Relaxed structures from a DFT study of these cases:
- the etch step (*Ge)(*Si)(*SiH)GeH + H2O2(g) → (*Si)(*SiH)GeH(OH) + *Ge(OH) (H2O2 breaking the Ge-Ge back bond) on Si0.5Ge0.5(100)-(2×1), with one H on each dimer atom
- the etch step H2O2(g) → H2O (near the surface, with no covalent bond to it) + O (on a further Ge and its neighbour Ge), with the surface's Ge-Ge and Ge-Ge parted (the first reaction of H2O2 near the Ge-Ge back bond of (*Ge)(*Si)(*SiH)GeH) on Si0.5Ge0.5(100)-(2×1), with one H on each dimer atom

They can include metastable forms, forms that only their symmetry keeps from distorting, and reference structures, such as a clean host or a free molecule. Many lattices were held, and may come from another functional. Learned potentials proposed many of the starting structures, and made any amorphous part.

A slab (28 Ge, 26 H, 2 O and 28 Si atoms), relaxed in r2SCAN+rVV10 with the first 32 atoms held:
84
Lattice="11.0667 0 0 0 11.0667 0 0 0 25" pbc="T T F"
H 3.598 0.842 6.015
H 9.121 0.841 6.005
H 4.704 1.916 6.021
H 10.257 1.954 6.036
H 0.807 3.582 6.037
H 6.372 3.599 6.016
H 1.93 4.685 6.029
H 7.483 4.721 6.046
H 9.133 6.326 6.044
H 3.584 6.371 6
H 4.724 7.489 6.036
H 10.237 7.505 6.044
H 0.831 9.102 6.049
H 6.342 9.119 6.042
H 1.928 10.234 6.016
H 7.467 10.225 6.018
Ge 2.767 0 6.959
Ge 8.3 0 6.959
Si 0 2.767 6.959
Ge 5.533 2.767 6.959
Ge 2.767 5.533 6.959
Si 8.3 5.533 6.959
Si 0 8.3 6.959
Si 5.533 8.3 6.959
Si 1.383 1.383 8.343
Ge 6.917 1.383 8.343
Si 4.15 4.15 8.343
Ge 9.683 4.15 8.343
Si 1.383 6.917 8.343
Si 6.917 6.917 8.343
Ge 4.15 9.683 8.343
Ge 9.683 9.683 8.343
Si 2.724 2.807 9.675
Si 0.054 5.511 9.706
Ge 5.533 5.535 9.728
Ge 2.756 8.279 9.745
Si 8.257 8.299 9.689
Si 5.549 11.046 9.719
Ge 11.065 0.045 9.764
Ge 8.33 2.744 9.792
Ge 4.118 1.385 10.992
Ge 9.664 6.896 10.992
Si 1.369 4.126 11.137
Si 6.936 4.17 11.073
Si 1.399 9.704 11.062
Si 9.715 1.4 11.234
Ge 4.166 6.924 11.232
Ge 6.903 9.66 11.176
Ge 5.533 2.78 12.375
Si 8.272 5.552 12.377
Ge 11.056 8.322 12.366
Si 2.767 11.056 12.366
Si 0.036 2.764 12.581
Ge 2.732 5.493 12.621
Ge 8.339 11.055 12.637
Si 5.541 8.304 12.665
Si 1.451 1.286 13.824
Si 4.074 9.771 13.849
Ge 6.835 1.439 13.939
Ge 9.632 4.232 13.859
Si 6.981 6.835 13.88
Ge 1.294 6.987 13.932
Si 9.786 9.613 13.913
Ge 4.227 4.083 13.963
Si 4.981 0.471 15.102
Si 6.062 5.075 15.147
Si 10.543 6.04 15.139
Ge 8.821 7.772 15.114
Ge 2.258 8.877 15.136
Si 0.505 10.594 15.075
Ge 3.242 2.188 15.153
Ge 7.776 3.323 15.176
H 5.325 0.067 16.506
H 5.72 5.46 16.543
H 10.876 5.653 16.54
O 5.522 8.26 16.475
H 0.156 11.009 16.466
H 2.82 2.513 16.603
H 8.193 2.967 16.622
H 8.471 8.162 16.578
H 2.634 8.545 16.588
H 5.335 9.204 16.614
H 7.005 7.832 17.553
O 6.06 7.899 17.774

A slab (28 Ge, 26 H, 2 O and 28 Si atoms), relaxed in r2SCAN+rVV10 with the first 32 atoms held:
84
Lattice="11.0667 0 0 0 11.0667 0 0 0 25" pbc="T T F"
H 3.598 0.842 6.015
H 9.121 0.841 6.005
H 4.704 1.916 6.021
H 10.257 1.954 6.036
H 0.807 3.582 6.037
H 6.372 3.599 6.016
H 1.93 4.685 6.029
H 7.483 4.721 6.046
H 9.133 6.326 6.044
H 3.584 6.371 6
H 4.724 7.489 6.036
H 10.237 7.505 6.044
H 0.831 9.102 6.049
H 6.342 9.119 6.042
H 1.928 10.234 6.016
H 7.467 10.225 6.018
Ge 2.767 0 6.959
Ge 8.3 0 6.959
Si 0 2.767 6.959
Ge 5.533 2.767 6.959
Ge 2.767 5.533 6.959
Si 8.3 5.533 6.959
Si 0 8.3 6.959
Si 5.533 8.3 6.959
Si 1.383 1.383 8.343
Ge 6.917 1.383 8.343
Si 4.15 4.15 8.343
Ge 9.683 4.15 8.343
Si 1.383 6.917 8.343
Si 6.917 6.917 8.343
Ge 4.15 9.683 8.343
Ge 9.683 9.683 8.343
Si 2.724 2.808 9.675
Si 0.055 5.512 9.706
Ge 5.532 5.535 9.729
Ge 2.754 8.278 9.745
Si 8.256 8.301 9.689
Si 5.548 11.048 9.719
Ge 11.065 0.046 9.764
Ge 8.331 2.744 9.792
Ge 4.118 1.388 10.994
Ge 9.665 6.897 10.991
Si 1.37 4.128 11.139
Si 6.933 4.165 11.072
Si 1.398 9.702 11.063
Si 9.716 1.402 11.235
Ge 4.157 6.917 11.233
Ge 6.904 9.665 11.175
Ge 5.53 2.782 12.383
Si 8.277 5.544 12.368
Ge 11.053 8.325 12.371
Si 2.772 11.051 12.363
Si 0.04 2.766 12.583
Ge 2.729 5.486 12.634
Ge 8.341 11.061 12.641
Si 5.537 8.302 12.651
Si 1.453 1.279 13.82
Si 4.082 9.769 13.846
Ge 6.832 1.438 13.944
Ge 9.632 4.232 13.865
Si 6.985 6.834 13.855
Ge 1.293 6.992 13.939
Si 9.782 9.614 13.92
Ge 4.227 4.086 13.98
Si 5.001 0.442 15.12
Ge 3.263 2.162 15.137
Si 6.067 5.087 15.145
Si 10.515 6.064 15.131
Ge 8.789 7.795 15.13
Ge 2.267 8.881 15.139
Si 0.509 10.593 15.078
Ge 7.773 3.325 15.18
H 5.342 0.033 16.513
O 2.743 5.522 16.483
H 5.737 5.504 16.535
H 10.853 5.673 16.539
H 0.164 11.014 16.468
H 2.812 2.446 16.6
H 8.192 2.976 16.627
H 8.368 8.159 16.571
H 2.66 8.553 16.588
H 1.822 5.719 16.722
H 3.226 3.989 17.473
O 3.226 4.931 17.721

A slab (28 Ge, 26 H, 2 O and 28 Si atoms), relaxed in r2SCAN+rVV10 with the first 32 atoms held:
84
Lattice="11.0667 0 0 0 11.0667 0 0 0 25" pbc="T T F"
H 3.598 0.842 6.015
H 9.121 0.841 6.005
H 4.704 1.916 6.021
H 10.257 1.954 6.036
H 0.807 3.582 6.037
H 6.372 3.599 6.016
H 1.93 4.685 6.029
H 7.483 4.721 6.046
H 9.133 6.326 6.044
H 3.584 6.371 6
H 4.724 7.489 6.036
H 10.237 7.505 6.044
H 0.831 9.102 6.049
H 6.342 9.119 6.042
H 1.928 10.234 6.016
H 7.467 10.225 6.018
Ge 2.767 0 6.959
Ge 8.3 0 6.959
Si 0 2.767 6.959
Ge 5.533 2.767 6.959
Ge 2.767 5.533 6.959
Si 8.3 5.533 6.959
Si 0 8.3 6.959
Si 5.533 8.3 6.959
Si 1.383 1.383 8.343
Ge 6.917 1.383 8.343
Si 4.15 4.15 8.343
Ge 9.683 4.15 8.343
Si 1.383 6.917 8.343
Si 6.917 6.917 8.343
Ge 4.15 9.683 8.343
Ge 9.683 9.683 8.343
Si 2.724 2.809 9.674
Si 0.056 5.511 9.704
Ge 5.53 5.535 9.728
Ge 2.752 8.279 9.744
Si 8.255 8.302 9.689
Si 5.548 11.048 9.718
Ge 11.059 0.05 9.766
Ge 8.328 2.746 9.792
Ge 4.118 1.39 10.991
Ge 9.664 6.896 10.987
Si 1.37 4.126 11.138
Si 6.93 4.166 11.074
Si 1.395 9.706 11.06
Si 9.713 1.406 11.239
Ge 4.156 6.92 11.232
Ge 6.902 9.666 11.174
Ge 5.523 2.786 12.385
Si 8.277 5.545 12.367
Ge 11.048 8.325 12.363
Si 2.766 11.059 12.361
Si 0.038 2.768 12.585
Ge 2.731 5.485 12.631
Ge 8.332 11.064 12.642
Si 5.538 8.303 12.652
Si 1.457 1.291 13.824
Si 4.086 9.782 13.839
Ge 9.631 4.236 13.865
Si 6.986 6.833 13.854
Ge 1.275 6.977 13.927
Si 9.77 9.607 13.912
Ge 6.82 1.438 13.95
Ge 4.224 4.088 13.987
Si 4.982 0.456 15.132
Si 6.069 5.086 15.144
Si 10.52 6.054 15.147
Ge 8.792 7.785 15.131
Ge 2.249 8.891 15.096
Si 0.492 10.599 15.064
Ge 3.247 2.182 15.164
Ge 7.774 3.325 15.178
H 5.33 0.033 16.52
H 5.763 5.513 16.536
O 2.844 5.686 16.453
H 10.857 5.661 16.546
H 0.158 10.981 16.468
H 2.793 2.503 16.606
H 8.191 2.976 16.626
H 2.776 6.64 16.633
H 8.374 8.168 16.569
H 2.641 8.559 16.561
O 3.335 5.2 17.735
H 2.549 4.73 18.048

A slab (28 Ge, 26 H, 2 O and 28 Si atoms), relaxed in r2SCAN+rVV10 with the first 32 atoms held:
84
Lattice="11.0667 0 0 0 11.0667 0 0 0 25" pbc="T T F"
H 3.598 0.842 6.015
H 9.121 0.841 6.005
H 4.704 1.916 6.021
H 10.257 1.954 6.036
H 0.807 3.582 6.037
H 6.372 3.599 6.016
H 1.93 4.685 6.029
H 7.483 4.721 6.046
H 9.133 6.326 6.044
H 3.584 6.371 6
H 4.724 7.489 6.036
H 10.237 7.505 6.044
H 0.831 9.102 6.049
H 6.342 9.119 6.042
H 1.928 10.234 6.016
H 7.467 10.225 6.018
Ge 2.767 0 6.959
Ge 8.3 0 6.959
Si 0 2.767 6.959
Ge 5.533 2.767 6.959
Ge 2.767 5.533 6.959
Si 8.3 5.533 6.959
Si 0 8.3 6.959
Si 5.533 8.3 6.959
Si 1.383 1.383 8.343
Ge 6.917 1.383 8.343
Si 4.15 4.15 8.343
Ge 9.683 4.15 8.343
Si 1.383 6.917 8.343
Si 6.917 6.917 8.343
Ge 4.15 9.683 8.343
Ge 9.683 9.683 8.343
Si 2.719 2.802 9.656
Si 0.049 5.51 9.69
Ge 5.541 5.538 9.712
Ge 2.759 8.283 9.733
Si 8.264 8.307 9.705
Si 5.55 11.058 9.731
Ge 11.059 0.033 9.783
Ge 8.315 2.741 9.808
Ge 4.101 1.414 11.009
Ge 9.69 6.884 11.013
Si 1.347 4.104 11.094
Si 6.906 4.183 11.096
Si 1.419 9.681 11.089
Ge 4.183 6.937 11.2
Ge 6.903 9.671 11.19
Si 9.709 1.401 11.253
Si 2.768 -0.001 12.376
Ge 5.423 2.884 12.424
Si 8.275 5.55 12.377
Ge 0.072 8.245 12.415
Ge 2.73 5.478 12.499
Si 0.035 2.77 12.59
Si 5.534 8.312 12.672
Ge 8.331 11.065 12.66
Si 1.461 1.302 13.831
Ge 9.63 4.244 13.87
Si 6.992 6.84 13.865
Si 9.821 9.576 13.925
Si 4.071 9.79 13.861
Ge 6.767 1.495 13.953
Ge 3.899 4.431 14.524
Ge 1.609 6.675 14.481
Si 4.962 0.48 15.142
Ge 8.813 7.776 15.146
Si 0.514 10.605 15.08
Ge 7.764 3.344 15.189
Si 6.104 5.141 15.246
Ge 2.287 8.924 15.221
Ge 3.201 2.176 15.258
Si 10.497 6.006 15.251
O 2.779 5.605 15.456
H 5.341 0.044 16.516
H 0.137 11.03 16.459
H 8.203 2.963 16.62
H 6.005 5.648 16.643
H 8.374 8.176 16.571
H 2.662 2.248 16.705
H 10.603 5.526 16.661
H 2.759 8.814 16.683
H 3.251 5.225 17.184
O 3.743 4.814 17.922
H 3.077 4.331 18.419

A slab (28 Ge, 26 H, 2 O and 28 Si atoms), relaxed in r2SCAN+rVV10 with the first 32 atoms held:
84
Lattice="11.0667 0 0 0 11.0667 0 0 0 25" pbc="T T F"
H 3.598 0.842 6.015
H 9.121 0.841 6.005
H 4.704 1.916 6.021
H 10.257 1.954 6.036
H 0.807 3.582 6.037
H 6.372 3.599 6.016
H 1.93 4.685 6.029
H 7.483 4.721 6.046
H 9.133 6.326 6.044
H 3.584 6.371 6
H 4.724 7.489 6.036
H 10.237 7.505 6.044
H 0.831 9.102 6.049
H 6.342 9.119 6.042
H 1.928 10.234 6.016
H 7.467 10.225 6.018
Ge 2.767 0 6.959
Ge 8.3 0 6.959
Si 0 2.767 6.959
Ge 5.533 2.767 6.959
Ge 2.767 5.533 6.959
Si 8.3 5.533 6.959
Si 0 8.3 6.959
Si 5.533 8.3 6.959
Si 1.383 1.383 8.343
Ge 6.917 1.383 8.343
Si 4.15 4.15 8.343
Ge 9.683 4.15 8.343
Si 1.383 6.917 8.343
Si 6.917 6.917 8.343
Ge 4.15 9.683 8.343
Ge 9.683 9.683 8.343
Si 2.724 2.809 9.674
Si 0.055 5.512 9.704
Ge 5.53 5.535 9.728
Ge 2.752 8.279 9.745
Si 8.255 8.302 9.689
Si 5.548 11.048 9.718
Ge 11.06 0.049 9.765
Ge 8.328 2.746 9.792
Ge 4.118 1.39 10.991
Ge 9.663 6.898 10.988
Si 1.37 4.129 11.137
Si 6.931 4.167 11.073
Si 1.395 9.705 11.06
Si 9.713 1.405 11.238
Ge 4.157 6.919 11.232
Ge 6.902 9.665 11.175
Ge 5.525 2.785 12.384
Si 8.277 5.545 12.369
Ge 11.05 8.326 12.366
Si 2.767 11.057 12.359
Si 0.038 2.769 12.582
Ge 2.733 5.486 12.632
Ge 8.333 11.063 12.641
Si 5.538 8.301 12.653
Si 1.457 1.291 13.819
Si 4.085 9.781 13.84
Ge 6.822 1.437 13.949
Ge 9.632 4.235 13.864
Si 6.986 6.832 13.858
Ge 1.278 6.979 13.932
Si 9.771 9.608 13.915
Ge 4.226 4.087 13.986
Si 4.986 0.453 15.129
Si 6.069 5.083 15.147
Si 10.522 6.053 15.148
Ge 8.793 7.783 15.134
Ge 2.247 8.896 15.101
Si 0.492 10.605 15.064
Ge 3.249 2.179 15.159
Ge 7.776 3.323 15.177
O 2.864 5.717 16.441
H 5.335 0.027 16.516
H 5.763 5.502 16.541
H 10.862 5.656 16.546
H 0.162 11.001 16.465
H 2.79 2.492 16.602
H 8.196 2.973 16.625
H 8.374 8.167 16.571
H 2.634 8.572 16.569
H 2.742 6.65 16.686
O 3.24 5.142 17.725
H 2.458 4.598 17.898

A slab (28 Ge, 26 H, 2 O and 28 Si atoms), relaxed in r2SCAN+rVV10 with the first 32 atoms held:
84
Lattice="11.0667 0 0 0 11.0667 0 0 0 25" pbc="T T F"
H 3.598 0.842 6.015
H 9.121 0.841 6.005
H 4.704 1.916 6.021
H 10.257 1.954 6.036
H 0.807 3.582 6.037
H 6.372 3.599 6.016
H 1.93 4.685 6.029
H 7.483 4.721 6.046
H 9.133 6.326 6.044
H 3.584 6.371 6
H 4.724 7.489 6.036
H 10.237 7.505 6.044
H 0.831 9.102 6.049
H 6.342 9.119 6.042
H 1.928 10.234 6.016
H 7.467 10.225 6.018
Ge 2.767 0 6.959
Ge 8.3 0 6.959
Si 0 2.767 6.959
Ge 5.533 2.767 6.959
Ge 2.767 5.533 6.959
Si 8.3 5.533 6.959
Si 0 8.3 6.959
Si 5.533 8.3 6.959
Si 1.383 1.383 8.343
Ge 6.917 1.383 8.343
Si 4.15 4.15 8.343
Ge 9.683 4.15 8.343
Si 1.383 6.917 8.343
Si 6.917 6.917 8.343
Ge 4.15 9.683 8.343
Ge 9.683 9.683 8.343
Si 2.717 2.807 9.662
Si 0.05 5.511 9.695
Ge 5.532 5.543 9.715
Ge 2.755 8.283 9.738
Si 8.258 8.308 9.698
Si 5.55 11.053 9.727
Ge 11.055 0.044 9.775
Ge 8.321 2.742 9.804
Ge 4.101 1.404 11.002
Ge 9.68 6.89 11.005
Si 1.349 4.11 11.111
Si 6.916 4.188 11.084
Si 1.409 9.695 11.081
Ge 4.174 6.937 11.212
Ge 6.902 9.668 11.188
Si 9.709 1.402 11.253
Ge 5.501 2.812 12.392
Si 8.273 5.554 12.377
Ge 0.003 8.313 12.389
Si 2.765 11.065 12.375
Ge 2.726 5.484 12.53
Si 0.035 2.767 12.594
Si 5.533 8.312 12.67
Ge 8.333 11.06 12.657
Si 1.457 1.293 13.836
Ge 9.63 4.247 13.866
Si 6.987 6.84 13.868
Si 9.801 9.59 13.946
Si 4.068 9.784 13.855
Ge 6.79 1.471 13.965
Ge 3.87 4.44 14.525
Ge 1.645 6.638 14.504
Si 4.967 0.467 15.136
Si 0.518 10.592 15.087
Ge 3.214 2.167 15.24
Ge 7.768 3.342 15.183
Si 6.093 5.125 15.223
Si 10.501 6.014 15.235
Ge 8.806 7.774 15.15
Ge 2.29 8.91 15.213
O 2.758 5.557 15.523
H 5.337 0.037 16.514
H 0.157 11.019 16.47
H 8.205 2.974 16.618
H 10.613 5.533 16.645
H 5.954 5.611 16.627
H 8.368 8.161 16.579
H 2.699 2.278 16.696
H 2.769 8.782 16.669
H 3.229 6.107 17.171
O 3.539 6.484 18.017
H 3.016 6.039 18.689

A slab (28 Ge, 26 H, 2 O and 28 Si atoms), relaxed in r2SCAN+rVV10 with the first 32 atoms held:
84
Lattice="11.0667 0 0 0 11.0667 0 0 0 25" pbc="T T F"
H 3.598 0.842 6.015
H 9.121 0.841 6.005
H 4.704 1.916 6.021
H 10.257 1.954 6.036
H 0.807 3.582 6.037
H 6.372 3.599 6.016
H 1.93 4.685 6.029
H 7.483 4.721 6.046
H 9.133 6.326 6.044
H 3.584 6.371 6
H 4.724 7.489 6.036
H 10.237 7.505 6.044
H 0.831 9.102 6.049
H 6.342 9.119 6.042
H 1.928 10.234 6.016
H 7.467 10.225 6.018
Ge 2.767 0 6.959
Ge 8.3 0 6.959
Si 0 2.767 6.959
Ge 5.533 2.767 6.959
Ge 2.767 5.533 6.959
Si 8.3 5.533 6.959
Si 0 8.3 6.959
Si 5.533 8.3 6.959
Si 1.383 1.383 8.343
Ge 6.917 1.383 8.343
Si 4.15 4.15 8.343
Ge 9.683 4.15 8.343
Si 1.383 6.917 8.343
Si 6.917 6.917 8.343
Ge 4.15 9.683 8.343
Ge 9.683 9.683 8.343
Si 2.723 2.809 9.674
Si 0.055 5.512 9.706
Ge 5.531 5.535 9.728
Ge 2.752 8.28 9.746
Si 8.259 8.3 9.689
Si 5.552 11.046 9.718
Ge 11.065 0.045 9.766
Ge 8.332 2.741 9.793
Ge 4.117 1.385 10.986
Ge 9.668 6.9 10.994
Si 1.368 4.127 11.138
Si 6.933 4.165 11.068
Si 1.395 9.702 11.068
Si 9.717 1.399 11.237
Ge 4.159 6.922 11.232
Ge 6.91 9.664 11.175
Ge 5.532 2.776 12.373
Si 8.277 5.543 12.364
Ge 11.055 8.322 12.384
Si 2.771 11.055 12.361
Si 0.038 2.764 12.583
Ge 2.723 5.494 12.629
Ge 8.345 11.057 12.648
Si 5.538 8.308 12.65
Si 1.46 1.287 13.822
Si 6.983 6.834 13.849
Si 4.081 9.775 13.842
Ge 6.827 1.435 13.943
Ge 9.634 4.24 13.859
Si 9.781 9.609 13.938
Ge 4.222 4.077 13.961
Ge 1.288 6.987 13.958
Si 4.993 0.449 15.121
Si 6.065 5.077 15.125
Ge 8.794 7.773 15.131
Ge 2.28 8.875 15.143
Si 0.524 10.589 15.073
Ge 3.256 2.174 15.158
Ge 7.778 3.322 15.17
Si 10.528 6.042 15.16
H 5.344 0.031 16.51
H 5.726 5.494 16.518
H 0.185 11.057 16.456
H 2.818 2.51 16.603
H 8.188 2.979 16.621
H 10.847 5.619 16.552
H 8.331 8.14 16.565
H 2.694 8.556 16.587
O -0.001 8.338 17.521
H 10.149 8.299 17.833
H 0.675 10.034 17.981
O 0.588 9.224 18.51

A slab (28 Ge, 26 H, 2 O and 28 Si atoms), relaxed in r2SCAN+rVV10 with the first 32 atoms held:
84
Lattice="11.0667 0 0 0 11.0667 0 0 0 25" pbc="T T F"
H 3.598 0.842 6.015
H 9.121 0.841 6.005
H 4.704 1.916 6.021
H 10.257 1.954 6.036
H 0.807 3.582 6.037
H 6.372 3.599 6.016
H 1.93 4.685 6.029
H 7.483 4.721 6.046
H 9.133 6.326 6.044
H 3.584 6.371 6
H 4.724 7.489 6.036
H 10.237 7.505 6.044
H 0.831 9.102 6.049
H 6.342 9.119 6.042
H 1.928 10.234 6.016
H 7.467 10.225 6.018
Ge 2.767 0 6.959
Ge 8.3 0 6.959
Si 0 2.767 6.959
Ge 5.533 2.767 6.959
Ge 2.767 5.533 6.959
Si 8.3 5.533 6.959
Si 0 8.3 6.959
Si 5.533 8.3 6.959
Si 1.383 1.383 8.343
Ge 6.917 1.383 8.343
Si 4.15 4.15 8.343
Ge 9.683 4.15 8.343
Si 1.383 6.917 8.343
Si 6.917 6.917 8.343
Ge 4.15 9.683 8.343
Ge 9.683 9.683 8.343
Si 2.724 2.808 9.675
Si 0.055 5.511 9.706
Ge 5.531 5.535 9.728
Ge 2.753 8.279 9.745
Si 8.259 8.299 9.689
Si 5.551 11.046 9.719
Ge 11.065 0.044 9.765
Ge 8.333 2.741 9.792
Ge 4.116 1.383 10.99
Ge 9.668 6.899 10.994
Si 1.368 4.126 11.139
Si 6.933 4.164 11.067
Si 1.397 9.702 11.066
Si 9.718 1.399 11.237
Ge 4.159 6.921 11.23
Ge 6.909 9.664 11.175
Ge 5.534 2.774 12.375
Si 8.278 5.541 12.364
Ge 11.06 8.321 12.379
Si 2.769 11.054 12.365
Si 0.039 2.761 12.584
Ge 2.724 5.494 12.628
Si 5.535 8.309 12.649
Ge 8.345 11.056 12.646
Si 1.456 1.282 13.828
Si 6.978 6.833 13.846
Si 4.077 9.772 13.846
Ge 6.829 1.433 13.945
Ge 9.635 4.237 13.858
Si 9.792 9.613 13.93
Ge 4.222 4.076 13.96
Ge 1.292 6.987 13.956
Si 4.992 0.448 15.12
Si 6.064 5.076 15.125
Ge 8.802 7.768 15.108
Si 0.519 10.592 15.093
Ge 3.255 2.173 15.157
Ge 7.779 3.322 15.171
Si 10.533 6.039 15.153
Ge 2.273 8.877 15.15
H 5.342 0.033 16.511
H 5.725 5.495 16.517
H 10.846 5.632 16.55
H 0.168 11.031 16.474
H 2.824 2.513 16.602
H 8.188 2.985 16.624
H 8.361 8.14 16.555
H 2.698 8.542 16.587
H 10.085 8.376 17.603
O 11.047 8.493 17.671
O 0.322 7.382 18.547
H 0.591 7.87 19.338

A slab (28 Ge, 26 H, 2 O and 28 Si atoms), relaxed in r2SCAN+rVV10 with the first 32 atoms held:
84
Lattice="11.0667 0 0 0 11.0667 0 0 0 25" pbc="T T F"
H 3.598 0.842 6.015
H 9.121 0.841 6.005
H 4.704 1.916 6.021
H 10.257 1.954 6.036
H 0.807 3.582 6.037
H 6.372 3.599 6.016
H 1.93 4.685 6.029
H 7.483 4.721 6.046
H 9.133 6.326 6.044
H 3.584 6.371 6
H 4.724 7.489 6.036
H 10.237 7.505 6.044
H 0.831 9.102 6.049
H 6.342 9.119 6.042
H 1.928 10.234 6.016
H 7.467 10.225 6.018
Ge 2.767 0 6.959
Ge 8.3 0 6.959
Si 0 2.767 6.959
Ge 5.533 2.767 6.959
Ge 2.767 5.533 6.959
Si 8.3 5.533 6.959
Si 0 8.3 6.959
Si 5.533 8.3 6.959
Si 1.383 1.383 8.343
Ge 6.917 1.383 8.343
Si 4.15 4.15 8.343
Ge 9.683 4.15 8.343
Si 1.383 6.917 8.343
Si 6.917 6.917 8.343
Ge 4.15 9.683 8.343
Ge 9.683 9.683 8.343
Si 2.74 2.764 9.645
Si 0.038 5.535 9.693
Ge 5.526 5.554 9.724
Ge 2.754 8.287 9.748
Si 8.257 8.301 9.728
Si 5.546 11.04 9.728
Ge 0 0.045 9.77
Ge 8.329 2.747 9.787
Ge 4.122 1.371 11.018
Si 1.335 4.064 11.013
Si 6.946 4.197 11.051
Ge 9.724 6.946 11.058
Si 1.424 9.728 11.079
Si 9.697 1.388 11.23
Ge 4.142 6.926 11.241
Ge 6.846 9.643 11.225
Ge 5.568 2.785 12.348
Si 2.748 0.008 12.431
Ge 2.716 5.348 12.448
Si 8.266 5.592 12.366
Si 0.002 2.81 12.527
Ge 0.12 8.349 12.481
Ge 8.34 11.028 12.641
Si 5.438 8.315 12.765
Si 1.422 1.404 13.794
Ge 9.6 4.255 13.839
Ge 6.864 1.458 13.915
Ge 4.242 4.105 13.89
Ge 1.336 6.693 13.882
Si 6.984 6.869 13.884
Si 9.81 9.624 13.951
Si 3.984 9.833 14.025
O 2.806 7.088 14.861
Si 5.025 0.557 15.105
Ge 3.257 2.262 15.124
Si 6.048 5.096 15.112
Si 0.275 10.936 15.145
Ge 7.764 3.341 15.164
Si 10.516 6.012 15.174
Ge 8.828 7.787 15.159
H 2.555 7.332 15.78
Ge 2.299 9.85 15.86
H 10.746 0.523 16.35
H 5.385 0.206 16.51
H 5.668 5.478 16.504
H 2.827 2.625 16.565
H 8.195 2.994 16.608
H 10.86 5.575 16.557
H 8.414 8.151 16.603
O 1.905 8.381 16.899
H 2.907 10.778 16.945
H 2.281 8.494 17.778

A slab (28 Ge, 26 H, 2 O and 28 Si atoms), relaxed in r2SCAN+rVV10 with the first 32 atoms held:
84
Lattice="11.0667 0 0 0 11.0667 0 0 0 25" pbc="T T F"
H 3.598 0.842 6.015
H 9.121 0.841 6.005
H 4.704 1.916 6.021
H 10.257 1.954 6.036
H 0.807 3.582 6.037
H 6.372 3.599 6.016
H 1.93 4.685 6.029
H 7.483 4.721 6.046
H 9.133 6.326 6.044
H 3.584 6.371 6
H 4.724 7.489 6.036
H 10.237 7.505 6.044
H 0.831 9.102 6.049
H 6.342 9.119 6.042
H 1.928 10.234 6.016
H 7.467 10.225 6.018
Ge 2.767 0 6.959
Ge 8.3 0 6.959
Si 0 2.767 6.959
Ge 5.533 2.767 6.959
Ge 2.767 5.533 6.959
Si 8.3 5.533 6.959
Si 0 8.3 6.959
Si 5.533 8.3 6.959
Si 1.383 1.383 8.343
Ge 6.917 1.383 8.343
Si 4.15 4.15 8.343
Ge 9.683 4.15 8.343
Si 1.383 6.917 8.343
Si 6.917 6.917 8.343
Ge 4.15 9.683 8.343
Ge 9.683 9.683 8.343
Si 2.741 2.763 9.645
Si 0.037 5.535 9.692
Ge 5.526 5.555 9.724
Ge 2.755 8.287 9.748
Si 8.256 8.302 9.729
Si 5.546 11.04 9.729
Ge 0 0.046 9.769
Ge 8.328 2.748 9.787
Ge 4.123 1.37 11.019
Si 1.335 4.064 11.01
Si 6.946 4.197 11.051
Ge 9.722 6.947 11.059
Si 1.426 9.731 11.077
Si 9.698 1.389 11.229
Ge 4.144 6.927 11.242
Ge 6.844 9.643 11.228
Ge 5.568 2.786 12.348
Si 2.747 0.008 12.433
Ge 2.72 5.345 12.443
Si 8.265 5.594 12.367
Si 0.004 2.811 12.526
Ge 0.122 8.352 12.478
Ge 8.339 11.031 12.639
Si 5.433 8.318 12.772
Si 1.425 1.409 13.795
Ge 9.599 4.252 13.838
Ge 6.865 1.46 13.915
Ge 4.242 4.107 13.89
Ge 1.349 6.701 13.872
Si 6.981 6.869 13.885
Si 9.813 9.631 13.947
Si 3.975 9.835 14.036
O 2.83 7.083 14.84
Si 5.026 0.56 15.108
Ge 3.26 2.267 15.127
Si 6.046 5.097 15.116
Si 0.267 10.951 15.149
Ge 7.763 3.342 15.167
Si 10.522 6.016 15.159
Ge 8.829 7.792 15.151
H 2.577 7.362 15.75
Ge 2.298 9.88 15.878
H 10.72 0.548 16.339
H 5.388 0.212 16.512
H 5.665 5.477 16.506
H 2.828 2.632 16.564
H 8.197 2.992 16.609
H 10.866 5.595 16.55
H 8.428 8.151 16.601
O 2.013 8.398 16.927
H 2.923 10.83 16.926
H 1.076 8.299 17.131
